{"formula": "Bi2Sb2Se3Te3", "case": "S incorporated on the Se sublattice (3-fold site) in a sheet, 1 in every 6 substituted", "xc": "optB86b-vdW", "remark": "doubtful", "electron affinity χ [eV]": 5.1}
{"formula": "CClO2Pb", "sg": "C2/m", "case": "(110) slab, 12.4-Å-thick slab", "xc": "hybrid DFT (HSE06)", "electron affinity χ [eV]": 3.0}